DFT results

LAK on r2SCAN geometries gives an In atom (bonded to 6 O; to 5 O without the defect; 2.53 Å from the defect) at interstitial H (charge -1; as a hydroxyl; nearest metals Zn at 2.3 Å, Zn at 2.4 Å, In at 2.5 Å, Ga at 2.6 Å and Ga at 2.8 Å) in amorphous In-Ga-Zn oxide (In:Ga:Zn = 1:1:2) (remark: such values missed their lab check, which had only other elements; a learned potential made the glass; it may ionize in a larger cell; metals trap two of the electrons, and in HSE06 such forms are almost never as stable as charge +1) a ¹¹⁵In quadrupolar coupling constant C_Q of -222 MHz.

r2SCAN ΔSCF on r2SCAN+rVV10 geometries predicts that a C atom (in CH3; bonded to 3 H, and to Si of the surface) of reacted AlMe2Cl (split into CH3AlCl (on O) and CH3 (on Si)) on dried amorphous SiO2, with strained, exposed Si and 1.4 free OH per nm² (coverage 0.69 per nm²) (remark: its lab check passed, but had no case like this; one small patch, and a learned potential made the glass; the surface is metastable, as it has a lower form; other products may be lower) has a C 1s core ionization energy (relative to the vacuum level of the surface with no adsorbate, calibrated using one experimental peak) of 290.52 eV.

LAK on r2SCAN geometries gives an O atom (bonded to 2 In and 1 Zn; 3.91 Å from the defect) at interstitial H (charge -1; as H on metal; nearest metals In at 2.0 Å, In at 2.0 Å, Zn at 2.4 Å, Zn at 2.8 Å and In at 3.6 Å) in amorphous In-Ga-Zn oxide (In:Ga:Zn = 5:1:3) (remark: such values missed their lab check; a learned potential made the glass; usually not the lowest form at this charge) a ¹⁷O quadrupole coupling constant (C_Q) of 3.46 MHz.

B3LYP-D4/C-PCM predicts that the sixth transition state in the aqueous cleavage of the Si-N bond of Si(NH2)2F-N(SiH3)2 (a cluster model of silicon nitride) by acid hydrolysis with H3O⁺ (3 further explicit waters, etchant at 1 mol/L, associative path; at this point: Si-N breaks) has a Si–N distance to the leaving group of 2.694 Å and a magnitude of the imaginary wavenumber of 99 cm^-1.